Computed values

DFT-r2SCAN run on NiAl₂ (I4/mmm, tetragonal), (001) plane strained biaxially by -1% finished: density of states within about 0.2 eV of the Fermi level = 0.252 states/eV per atom, mean Fermi velocity = 8.049 10⁵ m/s
DFT (LDA) run on Ga₂B₄N₃P₃ (P3m1, trigonal) (remark: doubtful: it includes the strain energy of another functional's geometry) finished: energy of formation = 0.1 eV/atom
SevenNet-0 (machine-learned potential) run on HfTaC2 (P2/m), +1.2% uniaxial strain along [100] finished: energy relative to the unstrained cell = 1.624 meV/atom, uniaxial stress, positive in tension = 3.677 GPa
DFT-r2SCAN run on alpha-AgSbS₂ (C2/c, monoclinic) (remark: doubtful: it includes the strain energy of another functional's geometry) finished: energy of formation = -0.3 eV/atom; vs lab value: AgSbS2 (phase not stated): formation enthalpy = -103 kJ/mol (298 K, EMF)
PET-MAD-S 1.6 (machine-learned potential) run on Ge₂SeTe (P4/mmm, tetragonal), pressure: 1.5 GPa (remark: without LO-TO splitting) finished: top optical phonon = 90 cm-1
DFT-PBEsol run on Pb₂Mg₂S₃Se (P3m1, trigonal) finished: energy of formation = -0.8 eV/atom
SCAN run on Zr₂CN (Pnnm, orthorhombic) (remark: doubtful: it includes the strain energy of another functional's geometry) finished: energy relative to the Pm order = 4.418 meV/atom
DFT-PBEsol run on Ba₂FeSnO₆ (P4/mmm, tetragonal), uniaxial strain ∥ [001]: -1.5% finished: net moment = 0.4 μB/atom
DFT-PBE run on Sc₂InGaO₆ (P-3m1, trigonal) finished: volume = 13 Å³/atom
DFT-PBEsol run on BaPbZr₂O₆ (P4mm, tetragonal) (remark: without LO-TO splitting) finished: top optical phonon = 732 cm-1
DFT-PBEsol run on Co₂PtNi₂ (R-3m, rhombohedral) finished: volume = 12 Å³/atom
rev-vdW-DF2 run on SnPbSTe (Pmn21), -2% biaxial strain in the (010) plane finished: longest distance from Pb to its first shell of neighbours = 2.896 Å, strain normal to the (010) plane = 0.474 %
DFT-r2SCAN run on VN (P-62m, hexagonal) finished: density of states within about 0.2 eV of the Fermi level = 0.252 states/eV per atom
DFT-PBE run on SnO₂ (P4₂/mnm, tetragonal), keeping the RuO₂ lattice finished: calculated smallest direct gap = 2.597 eV; vs lab value: unstrained SnO2 (rutile, P42/mnm): band gap = 3.7 eV (0 K)
DFT (LDA) run on wurtzite AlN (P6₃mc, hexagonal) finished: mean electronic relative permittivity = 4.473, long-wavelength refractive index (mean over directions) = 2.115, birefringence (extraordinary less ordinary index) = 0.052; vs lab value: electronic permittivity = 4.6, refractive index = 2.2 (wurtzite, 300 K)
DFT-r2SCAN run on Ti₆TaVC₄ (Cm, monoclinic) finished: volume = 13 Å³/atom